Calculated properties

A (1 1 0) slab of Mo5Pt4 (space group I4/mmm) (17.7 Å thick film) was studied in LDA, where its calculated band gap equals 0.00 eV.

CaTiF6 (space group Fm-3m) was studied in PBEsol, where its calculated widest gap near the Fermi level equals 4.890 eV and its calculated gap between filled and empty levels equals 4.890 eV.

A two-dimensional (2D) nanosheet of RhSbS3 (space group P21/m) (1-layer) was studied in r²SCAN+D3(BJ)+SOC, where its cleavage energy equals 0.35 J/m2.

Within PBEsol, a vanadium-on-iron substitution in L10 NiFe (space group P4/mmm) (site fraction 1/16) (remark: doubtful) is found to have a density of states within about 0.4 eV of the Fermi level of 0.804 states/eV per atom, a spin polarisation near the Fermi level of -24.48 %, a net spin moment of the cell of 45.52 μB and a largest spin moment on one atom of 2.619 μB.

Within SevenNet-0 (machine-learned potential), YbPd3Pt2 (space group Cmmm) (remark: doubtful: the cell and its end members may not have kept one structure) is found to have an energy of mixing from YbPt5 and YbPd5 in the P6/mmm structure of -16.46 meV/atom.

Within HSE06, neutral bismuth on the gold site (Bi_Au) (site 2 of 4) in Au8Cu4Bi (space group C2/m) (26-atom cell, chemical potentials of the pure elements) (remark: doubtful: it includes the strain energy of another functional's geometry) is found to have a defect formation energy of 0.28 eV.

Within PBEsol, a (1 0 0) slab of MgY4In3 (space group I4/mmm) (5.2 Å thick film) is found to have a surface energy of 1.10 J/m2.

Within LDA, a (1 1 0) slab of InGeI3 (space group Cmcm) (12.4 Å thick film) is found to have an ionization energy of 5.84 eV.